{"formula": "ScMn2Al", "sg": "P4mm", "xc": "r2SCAN", "mean Bader basin volume (Sc) [Å³]": 12.7, "mean Bader basin volume (Mn) [Å³]": 17.0, "mean Bader basin volume (Al) [Å³]": 20.0}
{"formula": "strontium calcium manganese oxide (Sr2Ca6Mn8O21)", "sg": "P1", "xc": "HSE06", "sizes of the largest moments within atomic spheres (Mn) [μB]": 3.29, "sizes of the largest moments within atomic spheres (O) [μB]": 0.12}
{"formula": "calcium iron fluoride (CaFeF6)", "sg": "P-1", "xc": "r2SCAN+U", "net moment [μB/atom]": 0.50}
{"formula": "zirconium chromium boride (Zr2CrB6)", "sg": "P6/mmm", "xc": "r2SCAN", "permittivity at 633 nm (ε1)": 5.8, "permittivity at 633 nm (ε2)": 16}
{"formula": "C9H10N4O2", "sg": "P-1", "xc": "r2SCAN+rVV10", "elastic constant (C11) [GPa]": 16.9, "elastic constant (C12) [GPa]": 13.5, "elastic constant (C13) [GPa]": 7.7, "elastic constant (C22) [GPa]": 22.6, "elastic constant (C23) [GPa]": 5.4, "elastic constant (C33) [GPa]": 34.0}
{"formula": "manganese palladium boride (Mn2Pd6B)", "sg": "Fm-3m", "xc": "r2SCAN", "reflectance (450 nm) [%]": 59, "reflectance (550 nm) [%]": 63, "reflectance (633 nm) [%]": 64, "reflectance (650 nm) [%]": 64}
{"formula": "strontium palladium gallium oxide (Sr3PdGa10O20)", "sg": "C2/m", "xc": "r2SCAN", "r2SCAN gap without the coupling [eV]": 2.45}
{"formula": "C2H6CuISe", "sg": "P2_1/c", "xc": "r2SCAN+rVV10", "energy of formation [eV/atom]": -0.16}